the dissociation of adsorbed HCOOH into adsorbed HCOO and H on Cl-precovered Ru(0001) (5.9 Cl atoms per nm²) (simulation cell of 1.02 nm² in the surface plane) was studied in optB88-vdW//rev-vdW-DF2 (remark: the same calculation in rev-vdW-DF2 missed its lab check on clean surfaces' barriers; any barrier to entering the layer is left out), where its energy of the transition state relative to the gas-phase reactant equals -0.52 eV.

the surface reaction (CH₃)₂NNH₂_ads → N(CH₃)₂_ads + NH₂_ads on Mo(110) with an I precoverage of 5.3 × 10¹⁴ atoms/cm² (supercell area of 1.12 nm²) was studied in rev-vdW-DF2 (remark: this method missed its lab check on clean surfaces' barriers; the barrier may be too high, as the path starts above the reactants' lowest state; the layer rearranges into a higher form than its reference, and a lower one may exist; any barrier to entering the layer is left out), where its energy of the transition state relative to the gas-phase reactant equals -0.19 eV.